| Compound | Space group | Case | Theory | Remark | Result | experiment |
|---|---|---|---|---|---|---|
| InGa2Al3P6 | P-4m2, #115 | - | PBEsol | - | single-crystal elastic constant C13 62.14 GPa; single-crystal elastic constant C33 123.0 GPa; single-crystal elastic constant C44 57.31 GPa; Poisson's ratio (Voigt–Reuss–Hill average) 0.270; hardness (Vickers, empirical estimate) 6.768 GPa; speed of sound (longitudinal, polycrystalline) 6.454 km/s | - |
| K2NaPO4 | I-4 | - | PBEsol | doubtful | hole effective mass (harmonic mean over directions) 7.970 m₀ | - |
| Hf2WPd | P4/mmm, #123 | +4.5% strain applied along the [110] axis | HSE06 | - | computed E_g 0.00 eV | - |
| LaTlO3 | P6_3/mmc, #194 | - | SevenNet-0 (machine-learned potential) | - | compression modulus 103 GPa | - |
| tetraarsenic pentasulfide (As4S5) | P2_1, #4 | - | r²SCAN+D3(BJ) | - | softest optical mode frequency at q = 0 (negative if unstable) 24.79 cm^-1 | - |
| Ag2ZnSiS4 | Pc, #7 | -3% strain applied along the [001] axis | LDA | - | computed E_g 1.86 eV | unstrained Ag2ZnSiS4 (Pc): optical gap 3.28 eV |
| CsRbOsO2F4 | Cm | -3% biaxial strain in the (001) plane | SOGGA11 | - | V/N 23.8 Å³ per atom | - |
| Cs2K2Mg4SbAs3 | I4mm | -0.75% biaxial strain in the (001) plane | optB88-vdW | - | energy difference ΔE with respect to the unstrained lattice 0.575 meV per atom; average of the two in-plane principal stresses (tension taken as positive) -0.396 GPa | - |
| Au3VS3Se | R3m, #160 | - | vdW-DF3-opt1 | - | V/N 24.7 Å³ per atom | - |
| AgCuGa2Se4 | I-42m | on the lattice of AgCuAl2Se4 | PBEsol | without LO-TO splitting | highest-frequency Γ mode without LO–TO splitting 259 cm^-1 | - |
| Li2TlAsS4 | I-42m, #121 | - | MACE-MPA-0 (machine-learned potential) | - | G_Hill 10.20 GPa; modulus of elasticity (Hill average) 26.86 GPa; single-crystal elastic constant C11 45.61 GPa; single-crystal elastic constant C12 23.67 GPa; single-crystal elastic constant C13 17.36 GPa; single-crystal elastic constant C33 25.49 GPa | - |
| ordered BCl0.5Br2.5 | Pm, #6 | - | r2SCAN | - | electron band mass 2.51 m₀ | - |